Calculated properties

r2SCAN meta-GGA run on Ta diffusion along the (21-31) twin boundary in hcp Ru (remark: this method missed its lab check; may depend on the cell's width) finished: Em^[-12-1-3] (Ta interstitial/interstitialcy) = 1.82 eV, migration barrier of the Ta interstitial or interstitialcy (in the plane, perpendicular to [-12-1-3]) = 1.82 eV
GGA-PBEsol run on Ta diffusion along the coincidence interface of Mo(001) with TiN(001), 8:9 coincidence cell, rotation angle 45°, TiN strained by -0.7% and -0.7% (remark: the same calculation in r2SCAN missed its lab check; an idealized interface; may depend on the cell's width) finished: Em^[010] (Ta interstitial/interstitialcy) = 1.87 eV, Em^[-100] (Ta interstitial/interstitialcy) = 1.87 eV